{"compound": "Sc2TaC3", "space_group": "Immm", "method": "r²SCAN", "average volume per atom [Å3/atom]": 12}
{"compound": "SrSn3S4", "space_group": "P21/m", "system": "no spin", "method": "HSE06+D3", "average volume per atom [Å3/atom]": 23}